{"formula": "Mg5Au", "sg": "R32", "xc": "LDA", "mean density of states in a window of roughly ±0.4 eV centred on E_F [states/eV per atom]": 0.349}
{"formula": "TaSi2 (tantalum silicide)", "sg": "P3_112", "case": "point defect Nb(Ta), 1 in 9", "xc": "PBEsol", "mean density of states in a window of roughly ±0.4 eV centred on E_F [states/eV per atom]": 0.308}
{"formula": "GeSiCSn", "sg": "P3m1", "xc": "AM05", "mean density of states in a window of roughly ±0.4 eV centred on E_F [states/eV per atom]": 0.087}
{"formula": "Mg16ScAl12", "sg": "I-43m", "case": "Sn substituting for Mg (16-fold site), 1 in 16", "xc": "SCAN", "mean density of states in a window of roughly ±0.4 eV centred on E_F [states/eV per atom]": 0.386}
{"formula": "Mg6GaSb", "sg": "Pmm2", "case": "Bi substituting for Sb, 1 in 4", "xc": "r²SCAN+D3(BJ)", "mean density of states in a window of roughly ±0.4 eV centred on E_F [states/eV per atom]": 0.405}
{"formula": "SnGeSb4Te8", "sg": "P-1", "case": "point defect Sb(Te)^{×} (site 1 of 4), 28-atom cell", "xc": "PBE", "mean density of states in a window of roughly ±0.4 eV centred on E_F [states/eV per atom]": 0.423}
{"formula": "orthorhombic PtSi", "sg": "Pnma", "case": "under -2% of biaxial strain in the (001) plane", "xc": "LAK", "mean density of states in a window of roughly ±0.4 eV centred on E_F [states/eV per atom]": 0.251}
{"formula": "Co2NiSi6", "sg": "P-3m1", "case": "In substituting for Si (next to 1 Co and 3 Ni), 16.7% In", "xc": "RPBE", "mean density of states in a window of roughly ±0.4 eV centred on E_F [states/eV per atom]": 0.345}